Calculated properties

formula & case & functional & remark & result \\
\hline
Si(100)-(2×1), with one OH and one H on each dimer, and every OH on the same side of the row & reaction O-H* + Ta(NMe2)5 → O-Ta(NMe2)4* + HNMe2 (first ligand exchange), 1.18 nm² cell & RPBE//r2SCAN+rVV10 & r2SCAN+rVV10 missed its lab check on barriers & activation barrier (from the adsorbed state) 0.13 eV; transition-state energy (relative to the separated reactants) 1.49 eV; reverse barrier (from the adsorbed products) 1.27 eV; overall barrier (largest rise from any state to a later one, desorption included) 1.49 eV \\
α-cristobalite SiO$_{2}$(101) surface with 4.9 single silanol groups/nm² & reaction OH* + phenol → OPh* + H2O (surface group's replacement), lateral cell size 1.63 nm² & HSE06-D3(BJ)//r2SCAN+rVV10 with a ωB97M-V cluster correction & not checked against measurements & activation barrier (from the adsorbed state) 1.64 eV; transition-state energy (relative to the separated reactants) 0.64 eV; reverse barrier (from the adsorbed products) 1.17 eV \\
clean Ge(111)-2×2 with adatoms & reaction SiH2Br2(g) → SiH2Br* + Br* (dissociative adsorption; SiH2Br goes to the Ge rest atom and Br to the Ge adatom) at an adatom and the nearest rest atom (bare Ge and bare Ge), 1.66 nm² cell & r2SCAN+rVV10 & this method missed its lab check on barriers & activation barrier (from the adsorbed state) 0.26 eV; transition-state energy (relative to the separated reactants) -0.18 eV; reverse barrier 1.13 eV; overall barrier (largest rise from any state to a later one) 0.26 eV \\
β-Si$_{3}$N$_{4}$(0001) surface with 6.0 Si-H and 6.0 NH groups per nm² & etch step (*N)2(*NH)SiH + HCl(g) → (*N)2(*NH)SiCl + H2(g) (HCl replacing H), 1.50 nm² slab model & rev-vdW-DF2//r2SCAN+rVV10 & r2SCAN+rVV10 missed its lab check on barriers & activation barrier (from the adsorbed state) 1.44 eV; transition-state energy (relative to the separated reactants) 1.10 eV; reverse barrier (from the adsorbed products) 2.11 eV \\
hydroxylated α-Al$_{2}$O$_{3}$(0001) with 15.3 bridging OH per nm² & reaction O-H* + InCp → O-In* + CpH (first ligand exchange), lateral cell size 1.37 nm² & RPBE//r2SCAN+rVV10 & r2SCAN+rVV10 missed its lab check on barriers & activation barrier (from the adsorbed state) 1.52 eV; transition-state energy (relative to the separated reactants) 1.81 eV; reverse barrier (from the adsorbed products) 0.89 eV; overall barrier (largest rise from any state to a later one, desorption included) 1.81 eV \\
otherwise H-covered Si(110) & reaction Ga(CH3)2* + H* → GaCH3* + CH4(g) (elimination from an adsorbed fragment; the group's CH3 leaves with the other site's H) at two bonded surface atoms (Ge-Ga(CH3)2 and Ge-H), 1.25 nm² cell & rev-vdW-DF2//r2SCAN+rVV10 & not checked against measurements & activation barrier 1.69 eV; reverse barrier (from the adsorbed products) 1.32 eV \\
pristine Co(0001) surface & reaction Ni(CO)4 → Ni(CO)3* + CO* (dissociative adsorption), lateral cell area of 0.84 nm² & r2SCAN+rVV10 & this method missed its lab check on barriers & activation barrier (from the adsorbed state) 0.00 eV; transition-state energy (relative to the separated reactants) -2.97 eV; reverse barrier 0.24 eV \\
adsorbate-free m-ZrO$_{2}$($\bar{1}$11) & etch step *OH + *OH → *O + H2O(g) (H2O forming from OH and a neighbouring OH; once the site has reacted with 2 HF), A = 1.33 nm² per surface cell & HSE06-D3(BJ)//r2SCAN+rVV10 & not checked against measurements; the initial surface may have a lower form & activation barrier 1.67 eV; reverse barrier (from the adsorbed products) 0.51 eV \\
clean InP(110) surface & etch step CF3I(g) → CF3 (on 1 In) + I (on 1 P) (CF3I breaking its C-I bond), A = 1.47 nm² per surface cell & r2SCAN+rVV10 & not checked against measurements & activation barrier (from the adsorbed state) 0.94 eV; transition-state energy (relative to the separated reactants) 0.28 eV; reverse barrier 0.96 eV \\
hydrogenated amorphous silicon, with 10% H (modelled as H12Si108) & reaction Si-Si + CH3OH → Si-OCH3 + H-Si of one molecule with one Si-Si bond, at one 2.38 Å bond picked as typical, with the attacked Si bonded to 4 Si, and the leaving Si to 4 Si at angles of 96°, 110° and 131° to the bond & PBE0-D3(BJ) on r2SCAN+rVV10 geometries & barely checked against measurements; a learned potential made the glass; other bonds change too; probably about 0.2 eV too low, to judge by coupled cluster on molecules; the highest of 2 saddles & activation barrier (from the molecule's lowest state beside the bond) 2.90 eV \\
H-covered 3C-SiC(001)(2×1) & reaction SiCl2(g) + H* → SiHCl2* (insertion in a surface bond) at a surface Si atom, lateral cell area of 1.52 nm² & ωB97M-V//r2SCAN+rVV10 & not checked against measurements & activation barrier (from the adsorbed state) 0.83 eV; transition-state energy (relative to the separated reactants) 0.39 eV; reverse barrier 1.92 eV; overall barrier (largest rise from any state to a later one) 0.83 eV \\
5-coordinated surface site of ScF$_{3}$ (100) & ligand transfer F* + HI → I* + HF, which hands I to a top Sc atom (originally bonded to 5 F), A = 1.62 nm² per surface cell & ωB97M-V//r2SCAN+rVV10 & r2SCAN+rVV10 missed its lab check on barriers; a barrierless path may exist; a higher saddle may lie on the way; the saddle covers only a later part of the step; the saddle may be that of another motion & activation barrier (from the start of the path) 0.54 eV; transition-state energy (relative to the separated reactants) -0.24 eV \\
clean MgO(100) surface & ligand transfer O* + TaF5 → O-TaF4* + F*, which hands F to a top Mg atom (originally bonded to 5 O), A = 1.41 nm² per surface cell & rev-vdW-DF2//r2SCAN+rVV10 & not checked against measurements; a higher saddle may lie on the way; a lower path may exist; the saddle may be that of another motion & activation barrier (from the adsorbed state) 2.55 eV; transition-state energy (relative to the separated reactants) -0.24 eV; reverse barrier 0.12 eV \\
clean NiO(100) surface & etch step SF4(g) → F (on 1 Ni) + SF3 (on 2 Ni and 1 O), with the surface's Ni-O parted (SF4 breaking its S-F bond), A = 1.38 nm² per surface cell & ωB97M-V//r2SCAN+rVV10 & not checked against measurements; no Hubbard U; the path starts from an adduct; the saddle covers only a later part of the step & activation barrier (from the adsorbed state) 0.62 eV; transition-state energy (relative to the separated reactants) -0.25 eV; overall barrier (largest rise from any state to a later one) 0.62 eV \\
clean GaSb(110) & reaction H2S(g) → SH* + H* (dissociative adsorption; SH goes to the Ga atom and H to the Sb atom) at two bonded surface atoms (bare Ga and bare Sb), 1.58 nm² cell & ωB97M-V//r2SCAN+rVV10 & r2SCAN+rVV10 missed its lab check on barriers & activation barrier (from the adsorbed state) 1.28 eV; transition-state energy (relative to the separated reactants) 0.56 eV; reverse barrier 1.35 eV \\
hydroxylated monoclinic-phase HfO$_{2}$ ($\bar{1}$11), OH site density 2.3 per nm² terminal plus 2.3 per nm² bridging & reaction O-SiH2(NEt2)* + H2O → O-SiH2(OH)* + HNEt2 (co-reactant's ligand exchange; following O-H* + SiH2(NEt2)2 → O-SiH2(NEt2)* + HNEt2; the grafted Si is bonded to one O of the surface), lateral cell area of 1.31 nm² & r2SCAN+rVV10 & this method missed its lab check on barriers; a higher saddle may lie on the way; the barrier may be largely the molecule's release from another site & activation barrier (from the adsorbed state) 0.88 eV; transition-state energy (relative to the separated reactants) -0.53 eV; reverse barrier (from an intermediate) 0.44 eV; overall barrier (largest rise from any state to a later one, desorption included) 0.95 eV \\
fluorinated w-ZnO(10$\bar{1}$0) (11.9 F/nm²) & ligand transfer F* + Sn(CH3)4 → CH3* + SnF(CH3)3, which hands CH3 to a top Zn atom (originally bonded to 4 F and 1 O), A = 1.34 nm² per surface cell & HSE06-D3(BJ)//r2SCAN+rVV10 & r2SCAN+rVV10 missed its lab check on barriers; the surface is metastable, as it has a lower form & activation barrier (from the adsorbed state) 0.94 eV; transition-state energy (relative to the separated reactants) 0.39 eV; reverse barrier (from the adsorbed products) 0.81 eV \\